Computed values

Compound; Space group; Case; Method; Remark; Result
Ga5AlN2Sb4; P3m1; -; rSCAN; -; theoretical band-gap energy 0.00 eV
Ga₄InP₂As₃; Imm2; -; r2SCAN; -; ΔHf -0.44 eV per atom
HgPb₃STe₃; R3m; -; HSEsol; -; theoretical Eg (direct) 0.927 eV
Pb₆Se₅Te; C2/m; at a pressure of 2 GPa; r2SCAN; -; volume 29.3 Å3/atom
Heusler SnCuNi₂; -; uniaxially strained by +3% along [110], zero transverse strain; r2SCAN; -; "mean NN distance 2.557 Å; shortest Sn–neighbor distance in the first coordination shell 2.571 Å; largest Sn–ligand distance in the first coordination shell 2.605 Å"
monoclinic NaHO; -; -; PBEsol; -; bulk modulus B 29 GPa
MgMnCoPt; P-42m; -; HSE06; -; magnetization M 1.51 Bohr magnetons per atom
AlScYLaO₆; R3; -; LDA; doubtful: it includes the strain energy of another functional's geometry; ΔHf -3.79 eV per atom
ZnHgMgS₃; P3m1; -; PBEsol; doubtful; static dielectric constant κ 11.5
LiAg2TaSe4; Ima2; -; PBEsol; -; volume 24.5 Å3/atom
Au₃AgGe; C2/c; -; PBEsol; -; ΔHf 0.00 eV per atom
CrBr₂; C2/m; -; PBEsol+DMFT; -; "largest persistent d-electron local moment in the paramagnet 4.001 μ_B; instantaneous d-shell moment (maximum over sites) 4.059 μ_B"